Computed values

formula & case & theory & bonded Cl–Hf distance [angstrom] & adsorbate–surface Cl–Zn bond length [angstrom] & vertical distance above the highest heavy atom of the adsorbate-free surface [angstrom] \\
\hline
bare zinc-blende ZnS(110) & Cl atom (bonded to Hf, and to Zn of the surface; one of 2 alike) of intact adsorbed HfCl4, adsorbed at an areal density of 0.82/nm² & r2SCAN+rVV10 & 2.49 & 2.38 & 1.7 \\